First-principles data

The 10 non-hydroxyl O atoms (those within 4 Å of the defect) at interstitial H (charge -1; as a hydroxyl; nearest metals Zn at 2.3 Å, Zn at 2.4 Å, In at 2.5 Å, Ga at 2.6 Å and Ga at 2.8 Å) in amorphous In-Ga-Zn oxide (In:Ga:Zn = 1:1:2) was studied in DFT (r2SCAN) (remark: not checked against measurements; a learned potential made the glass; it may ionize in a larger cell; metals trap two of the electrons, and in HSE06 such forms are almost never as stable as charge +1; without the cell's charged background, about 0.2 eV higher per unit of positive charge), where its mean O 1s binding energy shift in the initial-state approximation, relative to the same atoms without the defect equals -0.26 eV.

Within hybrid DFT (HSE06), a Mn(Ge) center in GeSi3 (#115) (alloy with an ordered atomic arrangement) (remark: less sure for a partly filled d or f shell; this method missed its lab check) is found to have a (0/-1) charge transition level above the VBM of 0.54 eV and a (0/-1) charge transition level below the CBM of 0.39 eV.

Within HSE06 + Boltzmann transport with a constant mean free path, PtTe2 (P-3m1) (r2SCAN structure) (remark: not checked against measurements; without dispersion, so weakly bound layers or chains may lie too far apart) is found to have a relative resistivity change in a transverse magnetic field (orbital effect, averaged over three axes, B times mean free path of 100 T nm) of 2.0 %, a relative resistivity change in a transverse magnetic field (orbital effect, averaged over three axes, B times mean free path of 1000 T nm) of 73 %, an orbital magnetoresistance with field parallel to current (average of three axes, B times mean free path = 100 T nm) of 1.5 % and an orbital magnetoresistance with field parallel to current (average of three axes, B times mean free path = 1000 T nm) of 54 %.

Within DD-RSH-CAM, Nb on Si's site in Si2ON2 (Cmc21) (remark: this method missed its lab check on levels) is found to have a zero-phonon line for electron capture in charge state +1 of 4.13 eV, a structural relaxation energy after a defect of charge +1 captures an electron of 0.98 eV, an average vibrational quantum for electron capture by a centre of charge +1 of 116 meV, a lower limit on the Huang–Rhys factor for electron capture by a center of charge +1 of 8.4, a classical energy barrier to non-radiative electron capture by the defect in charge state +1 of 2.55 eV and an emission maximum assuming radiative electron capture by a center of charge +1 of 3.15 eV.

Within DD-RSH-CAM, a F(i) center in Al3YN4 (#8) (alloy with an ordered atomic arrangement) (remark: the guest may have taken a host atom's site) is found to have a dNN(F–Al) at q = +2 of 1.94 Å and a dNN(F–Al) at q = +1 of 1.94 Å.

Within ωB97X-D3(BJ), gaseous Se(NMe2) (name: (dimethylamido)selenium) is found to have an interatomic distance d(Se-N) of 1.776 Å.

The reaction O-[C8H11O2Si]* + Ru(EtCp)2 → O-Ru(EtCp)* + [C8H11O2Si]EtCp (Ru(EtCp)2 = bis(ethylcyclopentadienyl)ruthenium) at a full inhibitor layer of trimethoxy(phenyl)silane (bound by SiPh(OMe)3 + H* → SiC8H11O2* + CH4O; 2.1 per nm²) on a-SiO2 slab with 4.1 surface OH per nm² (lateral cell area: 1.45 nm²) was studied in ωB97M-V//r2SCAN+rVV10 (remark: not checked against measurements; a higher saddle may lie on the way; from a constrained structure, not a true saddle; one patch of a glass that a learned potential made; the slab has a lower form), where its apparent barrier (transition state vs. separated reactants) equals 3.06 eV and its ΔE‡ (from the adsorbed state) equals 3.93 eV.

Within hybrid DFT (HSE06), W on In's site next to a vacancy of Ga in InGaZnO4 (P2/m) (Ga and Zn ordered in rows, charge +2, spin 1, on the In site with 6 O at a mean 2.19 Å, about C1 symmetry, nucleus: Ga with 5 O at 1.82 to 2.16 Å, 2.16 Å from the atom with the most spin) (remark: the isotropic part lacks core polarization) is found to have a ⁶⁹Ga A-tensor eigenvalue of least magnitude of -25.2 MHz, a middle principal value of A(⁶⁹Ga) by magnitude of -25.6 MHz and a principal value of A(⁶⁹Ga) with the greatest magnitude of -26.4 MHz.

Within r2SCAN+rVV10 on rescaled rev-vdW-DF2 geometries, Al substituting for one Nb atom in the first layer of the Nb(110) surface (remark: the same calculation in rev-vdW-DF2 missed its lab check on pure metals) is found to have a substitutional energy of Al at the Nb site (μ_Al and μ_Nb from the pure solids) of -1.09 eV and a solute segregation energy (zero at the corresponding site 4.6 Å deep, negative where this site is more stable) of -0.26 eV.

an adlayer of atomic Si on Si-terminated IrSi(011) (axes b < a < c) (simulation cell of 1.57 nm² in the surface plane) was studied in r2SCAN+rVV10//rev-vdW-DF2 (remark: not checked against measurements; at best metastable in rev-vdW-DF2), where its average formation energy per adsorbate at a coverage of 15.3 nm⁻², relative to gas-phase SiH4 and H2 equals -0.33 eV and its average formation energy per adsorbate at a coverage of 17.8 nm⁻², relative to gas-phase SiH4 and H2 equals -0.11 eV.

A H(i) center in AlMo3 (#223) was studied in DFT (r2SCAN) (remark: not checked against measurements), where its relative formation energy of H (most stable site = 0) under extreme Mo-rich conditions, at which a native defect forms at no energy cost equals 0.00 eV, its relative formation energy of H (most stable site = 0) under extreme Al-rich conditions, at which a native defect forms at no energy cost equals 0.00 eV and its relative formation energy of H (most stable site = 0) at chemical potentials midway between the two limits equals 0.00 eV.

Within r2SCAN with HSE06 band edges, Hf on Ga's site in wurtzite GaN (P63mc) (in the growth that favours it most, with chemical potentials relative to the elements of -2.63 eV for Hf and 0 eV for Ga) (remark: not checked against measurements) is found to have an E_f(q = +1, EF = E_VBM) of -1.14 eV and a formation energy for EF in the middle of the band gap of 0.47 eV.